First-principles data

1. ordered Ge1.5Si1.5N4 (space group P-6, No. 174): TASK photon energy at which the absorption coefficient reaches 10 μm⁻¹ 6.147 eV, power reflection coefficient at 589 nm 10.84 %, refractive index at 589 nm 1.982, extinction coefficient k at 589 nm 0.000, refractive index at 193 nm 2.451, extinction coefficient k at 193 nm 0.291
2. PbHfO3 (space group R-3c, No. 167): ωB97X (remark: doubtful: the step to a band edge, which was taken from another method's bands, may not hold here) photon energy at which the absorption coefficient reaches 10 μm⁻¹ 8.687 eV, power reflection coefficient at 589 nm 10.50 %, refractive index at 589 nm 1.959, refractive index at 193 nm 2.177
3. IrAsSe (space group P213, No. 198): HSE06 photon energy at which the absorption coefficient reaches 10 μm⁻¹ 2.902 eV, power reflection coefficient at 589 nm 35.14 %, refractive index at 589 nm 3.911, extinction coefficient k at 589 nm 0.000, refractive index at 193 nm 2.319, extinction coefficient k at 193 nm 2.703
4. LaCuS2 (space group R-3m, No. 166): r²SCAN photon energy at which the absorption coefficient reaches 10 μm⁻¹ 2.829 eV, power reflection coefficient at 589 nm 18.68 %, refractive index at 589 nm 2.523, extinction coefficient k at 589 nm 0.000, refractive index at 193 nm 2.070, extinction coefficient k at 193 nm 1.492
5. alpha-WO3 (space group P4/nmm, No. 129): PBEsol photon energy at which the absorption coefficient reaches 10 μm⁻¹ 1.892 eV, refractive index at 193 nm 1.184; vs experiment: WO3 (P21/c): refractive index = 2.5 (single crystal, 298 K, mean of principal indices, modified Chaulnes method)
6. CdO (space group Pm-3n, No. 223): PBEsol photon energy at which the absorption coefficient reaches 10 μm⁻¹ 1.835 eV, power reflection coefficient at 589 nm 14.66 %, refractive index at 589 nm 2.051, extinction coefficient k at 589 nm 0.552, refractive index at 193 nm 1.796, extinction coefficient k at 193 nm 0.566; vs experiment: CdO (monteponite (halite type), Fm-3m): refractive index = 2.49 (at 589 nm)
7. rutile SnO2 (space group P42/mnm, No. 136): TPSS photon energy at which the absorption coefficient reaches 10 μm⁻¹ 3.358 eV, power reflection coefficient at 589 nm 14.45 %, refractive index at 589 nm 2.214, extinction coefficient k at 589 nm 0.152, refractive index at 193 nm 2.327, extinction coefficient k at 193 nm 0.729; vs experiment: refractive index = 1.996 (tetragonal, at 589 nm)
8. SnSTe (space group P21/c, No. 14): MS0 photon energy at which the absorption coefficient reaches 10 μm⁻¹ 1.927 eV, power reflection coefficient at 589 nm 31.67 %, refractive index at 589 nm 3.409, extinction coefficient k at 589 nm 0.718, refractive index at 193 nm 1.569, extinction coefficient k at 193 nm 1.825
9. ordered Sr0.25Ca0.75ZrO3 (space group Pm, No. 6): r²SCAN photon energy at which the absorption coefficient reaches 10 μm⁻¹ 4.902 eV, power reflection coefficient at 589 nm 12.78 %, refractive index at 589 nm 2.113, extinction coefficient k at 589 nm 0.000, refractive index at 193 nm 2.493, extinction coefficient k at 193 nm 1.168
10. Mg2CuF8 (space group C2/m): r²SCAN photon energy at which the absorption coefficient reaches 10 μm⁻¹ 1.211 eV, power reflection coefficient at 589 nm 17.53 %, refractive index at 589 nm 1.642, extinction coefficient k at 589 nm 0.992, refractive index at 193 nm 1.099, extinction coefficient k at 193 nm 0.001
11. ordered ZnSn0.5Si0.25Ge0.25N2 (space group Pm, No. 6): PBEsol photon energy at which the absorption coefficient reaches 10 μm⁻¹ 2.964 eV, power reflection coefficient at 589 nm 21.02 %, refractive index at 589 nm 2.662, extinction coefficient k at 589 nm 0.267, refractive index at 193 nm 2.465, extinction coefficient k at 193 nm 1.296
12. Ta4SeS11 (space group Pm): r2SCAN+D3(BJ) photon energy at which the absorption coefficient reaches 10 μm⁻¹ 1.496 eV, power reflection coefficient at 589 nm 40.60 %, refractive index at 589 nm 4.281, extinction coefficient k at 589 nm 0.970, refractive index at 193 nm 1.988, extinction coefficient k at 193 nm 2.309